Computed values

According to r2SCAN meta-GGA, rhombohedral Zn3Rh3Mn (R-3m) has a bare Drude plasma energy of 4.37 eV, an unscreened plasma energy (minimum over polarisation directions) of 4.01 eV, a ħω of the lowest plasmon of 12.95 eV, a quasi-static Q_LSPR (−ε_1/ε_2) at 633 nm of 0.01, an absorptance averaged over the solar spectrum in the opaque limit of 42 % and a T_lum (film thickness 10 nm) of 22 %.

According to r2SCAN shifted to the HSE06 gap, orthorhombic ZrGd2O5 (Cmcm) has a static refractive index n(0) of 1.91, an ion-clamped dielectric constant of 3.64, a refractive index at a wavelength of 589 nm of 1.94, a long-wavelength refractive-index anisotropy of 0.041, an optical birefringence at 589 nm of 0.044 and a reciprocal dispersive power of 41.